Simulation summary

We ran r²SCAN on an O atom (bonded to 2 Ga; to 2 Ga and 1 Zn without the defect; 1.61 Å from the defect) at interstitial H (charge -1; as a hydroxyl; nearest metals Ga at 2.3 Å, Ga at 2.4 Å, Ga at 2.6 Å, Zn at 2.7 Å and Ga at 3.1 Å) in amorphous GaZnO_x (Ga/Zn = 5/1) (remark: not checked against measurements; a learned potential made the glass; metals trap two of the electrons; without the cell's charged background, about 0.2 eV higher per unit of positive charge; with the core hole its sign may differ) and found that its initial-state ΔBE(O 1s) vs. the O mean in the defect-free film is -0.49 eV and its initial-state chemical shift of the O 1s XPS binding energy from the same atom's defect-free value is -0.60 eV. When an O atom (bonded to 2 In and 2 Ga; 3.95 Å from the defect) at interstitial H (charge +1; as a hydroxyl; nearest metals In at 2.5 Å, In at 2.7 Å, In at 2.7 Å, In at 2.8 Å and In at 2.9 Å) in amorphous InGaO_x (In/Ga = 2/1) is calculated with r²SCAN (remark: not checked against measurements; a learned potential made the glass; without the cell's charged background, about 0.2 eV higher per unit of positive charge; with the core hole its sign may differ), the initial-state ΔBE(O 1s) vs. the O mean in the defect-free film is 0.63 eV and the initial-state chemical shift of the O 1s XPS binding energy from the same atom's defect-free value is 0.17 eV.